DFT results

PtCrTaO6 (P42nm)
functional: r2SCAN+U shifted to the HSE06 gap
ordinary refractive index at 589 nm: 2.46
refractive index along the c axis at 589 nm: 2.63

Sr2RhN2 (I4/mmm)
functional: r²SCAN
electronic density of states at the Fermi level N(E_F): 0.61 per eV per atom

La12Ni6In (Im-3)
functional: r²SCAN
ε_2 at 0.5 eV excluding the intraband (Drude) term: 76
ε_2 at 0.75 eV excluding the intraband (Drude) term: 63
ε_2 at 1 eV excluding the intraband (Drude) term: 51
ε_2 at 1.25 eV excluding the intraband (Drude) term: 38
ε_2 at 1.5 eV excluding the intraband (Drude) term: 26
ε_2 at 2 eV excluding the intraband (Drude) term: 17

CsHgAlF6 (Imma)
functional: r²SCAN
incompressibility: 42 GPa